DFT results

zinc-blende InP (space group F-43m), N on P's site next to a vacancy of P, charge +1, C1 symmetry, local vibrational mode: the highest of 3, mainly a stretch of In-N; r²SCAN (remark: the structure may be metastable in r2SCAN); vibrational frequency in the harmonic approximation: 487 cm-1; harmonic frequency calculated in the 64-atom host supercell with one k-point: 496 cm-1; harmonic vibrational frequency with the defect's ¹⁴N replaced by ¹⁵N: 472 cm-1
regular Ge-Ge bond site near the interface in model 2 of the GeO2/Ge(001) stack, 0.3 Å into the Ge from interface 1, at a site bonded to 3 Ge + 1 O; HSE (remark: one site in one model); total spin moment in charge state +2: 0.00 Bohr magnetons; shortest distance across the site, Ge-Ge (charge state +2): 3.66 Å
aluminum antimonide (AlSb) (space group No. 216), Sb recoil, bonded to 4 Al, 144-atom cell at 0 K, kicked along [0.17 -1 0.01], 48° from pointing at a bonded neighbour, on a line that passes 1.8 Å from the Al atom 4.8 Å ahead; r2SCAN molecular dynamics (remark: not checked against measurements; from the kinematics of one head-on collision with a free atom); threshold Xe ion energy for any lasting displacement damage: 13.7 eV; minimum incident electron energy to transfer the threshold displacement energy (any surviving defect): 508 keV
monoclinic hafnium oxide, S–H complex (S_O–H_i), charge 0, spin 1/2, on the O site with 3 Hf at a mean 2.08 Å, about C1 symmetry, nucleus: Hf with 1 H at 1.98 Å, 6 O at 2.05 to 2.39 Å and 1 S at 2.39 Å, 1.98 Å from the atom with the most spin; HSE (remark: this charge is never the stable one; the isotropic part lacks core polarization); ¹⁷⁷Hf Fermi contact hyperfine interaction: -18.0 MHz; dipolar ¹⁷⁷Hf hyperfine coupling constant T (A∥ = a_iso + 2T): 7.97 MHz
indium ad-atom on a free-standing GaS sheet one layer thick; HSE; thermodynamically stable charge state with the Fermi level at mid-gap: 1 e; q_max (stable charge states): 1 e; most negative thermodynamically stable charge: -1 e
molybdenum substituted for silicon at the (011) twin boundary in MnP-structured NiSi, one solute atom per 0.66 nm²; RPBE (remark: not checked against measurements); ΔW_sep per solute atom (Rice-Wang), solute at the most stable site of either fracture surface, negative for embrittlement: -0.48 eV
α-tellurium dioxide, Ir dopant on a Te site (IrTe), with the pure elements as reservoirs; r2SCAN with HSE06 band edges (remark: not checked against measurements); energy of defect formation with the Fermi level at the gap centre: 3.06 eV; equilibrium charge state for a mid-gap Fermi level: -1 e
gas-phase abstraction Cu(P(CH3)3)(acac) + Cl → Cu(P(CH2)(CH3)2)(acac) + HCl, acac: acetylacetonate; PBE0-D3(BJ)//ωB97X-D3(BJ) (remark: the same calculation in ωB97M-V missed its lab check on activation energies; the saddle lies below the separated products); activation enthalpy at 298 K relative to the separated reactants on the doublet surface: -68.6 kJ mol⁻¹
EtSH adsorbed on bare Ge(111), with adatoms and rest atoms (2×2), coverage 0.60 per nm², intact; r2SCAN+rVV10 (remark: a bond of the surface opens); min. d(S–Ge), adsorbate S to surface Ge: 2.45 Å; largest-magnitude change in S-H bond length on adsorption (signed): 0.028 Å; largest-magnitude change in S-C bond length on adsorption (signed): 0.014 Å
gaseous Ir(iPr-amd)(C2H4), name: (N,N'-diisopropylacetamidinato)(ethylene)iridium; ωB97X-D3(BJ); N-Ir-N bond angle: 63 °
anatase TiO2 with 1 Zn_Ti + 1 Zn_i per 16 f.u., lowest arrangement found, stress-free, space group Pmm2, the ideal anatase cell's axes a ≤ b; PBEsol on r2SCAN+rVV10 geometries (remark: not checked against measurements; functionals give different space groups); average Born effective charge of O along the a axis: -3.18 e; average Born effective charge of O along the b axis: -3.09 e; average c-axis Born charge of oxygen: -2.77 e
the gas-phase oxidative addition RhCl3 + N2H4 → Rh(NH2)2Cl3; r2SCAN-D4//ωB97X-D3(BJ) (remark: the same calculation in ωB97M-V missed its lab check on activation energies; a ground state's spin is unsure; spin-contaminated); relative enthalpy ΔH of the singlet TS in step 2 of 2 at 298 K (separated reactants as zero): -61.7 kJ mol⁻¹
*N2O → *N2 + *O on CO*-precovered Ir(111), 7.8 CO* nm⁻², 1.03 nm² cell; harmonic transition-state theory on optB88-vdW//rev-vdW-DF2 (remark: the same calculation in rev-vdW-DF2 missed its lab check on clean surfaces' barriers; the layer rearranges into a higher form than its reference, and a lower one may exist); log10(k_f/s⁻¹) at 200 °C: 13.0; log10(k_f/s⁻¹) at 300 °C: 13.1; log10(k_f/s⁻¹) at 400 °C: 13.1
CoCp(CO)2 adsorbed on fluorinated bixbyite Y2O3(111), with 3.1 bridging F per nm², coverage 0.52 per nm², intact; rev-vdW-DF2//r2SCAN+rVV10 (remark: not checked against measurements); adsorption energy, defined as E(adsorbate/surface) − E(surface) − E(free adsorbate): -0.94 eV
pre-reaction complex of the gas-phase ligand exchange InCl3 + BBr3 → InBrCl2 + BBr2Cl, singlet; ωB97X-D3(BJ); entropy with respect to the infinitely separated reactants (298 K, 1 bar): -147.2 J/(mol K); Hirshfeld charge of the first reactant fragment: -0.27 e
AlN(10-10) fully covered by OH on the top Al sites and H on the top N sites, one per site, reaction O-H* + WF6 → O-WF5* + HF (first ligand exchange), 0.93 nm² cell; ωB97M-V//r2SCAN+rVV10 (remark: not checked against measurements; other bonds change too); E_ads of the unreacted molecule (negative = bound): -1.18 eV
the reaction Cu(hfac)(vtms)(g) + 4 O2(g) + 5/3 NH3(g) → Cu(s) + vtms(g) + 5 CO2(g) + 5/6 N2(g) + 6 HF(g), hfac: hexafluoroacetylacetonate, vtms: vinyltrimethylsilane, SiC5H12; r2SCAN+rVV10//rev-vdW-DF2 (remark: this method missed its lab check, putting depositions too far uphill); electronic contribution to the reaction energy: -17.15 eV; free energy change of the reaction at 200 °C, 1 bar of each gas: -21.67 eV; free energy change of the reaction at 300 °C, 1 bar of each gas: -22.56 eV; free energy change of the reaction at 400 °C, 1 bar of each gas: -23.45 eV
reaction Ni(iPr-amd)2* → Ni(CH3CH(CH3)NC(CH3)NC(CH3)CH3)(iPr-amd)* + H* on Al/Ni-terminated NiAl(110) precovered with 12.2 Al per nm², 1.64 nm² cell, iPr-amd: N,N'-diisopropylacetamidinate; optB88-vdW//rev-vdW-DF2 (remark: the same calculation in rev-vdW-DF2 missed its lab check on clean surfaces' barriers; the surface itself rearranges); forward activation barrier from the adsorbed reactant: 0.88 eV; E_a,app (from the gas-phase reactant): -2.98 eV
amorphous-phase Ga2O3, O atom (bonded to 3 Ga; 3.22 Å from the defect) at an O vacancy (charge 0; the missing O was bonded to 4 Ga; nearest metals Ga at 1.2 Å, Ga at 1.7 Å, Ga at 2.2 Å, Ga at 2.5 Å and Ga at 3.5 Å); HSE06 on r2SCAN geometries (remark: such values missed their lab check; a learned potential made the glass; the sign means little, as η is near 1); C_Q(¹⁷O): 5.44 MHz
SiH3I adsorbed on Si-terminated Mo5Si3(110); RPBE//rev-vdW-DF2 (remark: the same calculation in rev-vdW-DF2 missed its lab check; some starts fell apart, so it may be short-lived); energy of adsorption (negative = exothermic): -0.55 eV; formation energy E_f with respect to gaseous SiH4, HI and H2: -1.16 eV
single K adatom on a freestanding 1T-SnSe2 monolayer; r2SCAN+rVV10 with spin–orbit coupling (remark: a shallow level, mostly set by the cell's size; depends on the cell's size; such values missed their lab check); (0/+1) CTL above the VBM: 0.78 eV; (0/+1) CTL below the CBM: 0.30 eV; ε(+1/0) vs. vacuum: -5.52 eV
aqueous-phase hydrolysis of the Si-O linkage by H3O⁺ in the Si(OSiH3)(OH)2-OSiH3 cluster representing SiO2, 1 further explicit water, etchant at 1 mol/L, associative path; ωB97M-V/C-PCM//B3LYP-D4 (remark: this method missed its lab check; in ωB97M-V/SMD it lies below a neighboring minimum, so is no barrier from that side; with so few waters the separated reactants lie too high, so the etchant seems too reactive); activation free energy ΔG‡ from the isolated reactants to TS1 at 25 °C (H transfer with formation of the Si-O bond): 71.8 kJ mol⁻¹
amorphous oxide of Ga and Zn in the atomic ratio 1:1, Zn atom (bonded to 4 O; 2.60 Å from the defect) at interstitial H (charge +1; as a hydroxyl; nearest metals Ga at 2.4 Å, Zn at 2.6 Å, Zn at 2.9 Å, Ga at 3.2 Å and Zn at 3.2 Å); LAK on r2SCAN geometries (remark: such values missed their lab check; a learned potential made the glass; includes a lasting rearrangement of the glass); ⁶⁷Zn quadrupole coupling C_Q (eQV_zz/h): 31.4 MHz
amorphous In-Ga-Zn oxide (In:Ga:Zn = 1:4:1), O atom (bonded to 2 Ga and 1 Zn; 3.37 Å from the defect) at interstitial H (charge +1; as a hydroxyl; nearest metals Ga at 2.4 Å, Zn at 2.5 Å, In at 2.6 Å, In at 2.8 Å and Zn at 3.4 Å); r²SCAN (remark: not checked against measurements; a learned potential made the glass; without the cell's charged background, about 0.2 eV higher per unit of positive charge; with the core hole its sign may differ); O 1s binding energy shift in the initial-state approximation, relative to the O mean in the pristine film: 0.20 eV; initial-state O 1s core-level binding energy shift relative to the same atom in the defect-free structure: 0.11 eV